LDA gives SnHg3S4 in P4/mmm an average volume per atom of 20.5 Å^3/atom.
PBE+D3(BJ) gives trigonal ordered W0.25Mo0.75S0.75Se1.25 in P3m1, trigonal (remark: doubtful: the gap is so narrow that the bands may be inverted) a hole effective mass (harmonic mean over directions) of 1.143 mₑ.